Crystal	Space group	System	Functional	Remark	net magnetization [μ_B/atom]
ZrCoCu2	I4/mmm	(100) surface, 5.4 Å film	DFT (LDA)	-	0.14
MgCe	Pm-3m	(110) surface, 8.0 Å film	DFT-r2SCAN	doubtful: the cell isn't fully relaxed	0.80
Dy₂CuGa	P4/mmm, tetragonal	-	DFT-HSE06	not the ground state	2.64
Fe₃Ir(100)	Pmmn, orthorhombic	thickness t = 4.0 Å	optB88-vdW	-	1.90
TiCoAl2	R-3m	-	DFT-r2SCAN	-	0.48
Rb₂NaMnF₆	-	(100)-oriented film, t ≈ 12 Å, outermost F atoms replaced with H	DFT-HSE06	-	0.40
Co3In2O8	C2/m	(110) surface, 9.9 Å film	DFT-HSE06	-	0.23
Ti₆Ga₂C	Fm3̄m, cubic	-	rev-vdW-DF2	-	0.22
Rb₂ReI₆(111)	Fm3̄m, cubic	thickness t = 13.0 Å	DFT-r2SCAN	not the ground state	0.33
MnIrSn	F4̄3m, cubic	-	optB88-vdW	-	1.15
MoRhCo₂(112̄0)	P3m1, trigonal	thickness t = 8.0 Å	DFT (LDA)	-	0.80
Ti₂Co₇	-	(001)-oriented film, t ≈ 12 Å, outermost Co atoms replaced with Ir	vdW-DF-C09	-	0.53
MnPt₂Al(110)	P4/mmm, tetragonal	thickness t = 8.0 Å	DFT (LDA)	not the ground state	1.02
Mn₅Co₆Ge	Immm, orthorhombic	-	DFT-r2SCAN	-	1.75
Pd₂NiAu(112̄0)	R3̄m, rhombohedral	thickness t = 5.5 Å	DFT-PBEsol	-	0.35
GdPdSb	-	(101̄0)-oriented film, t ≈ 8 Å, outermost Pd atoms replaced with Pt	DFT-HSE06	-	2.42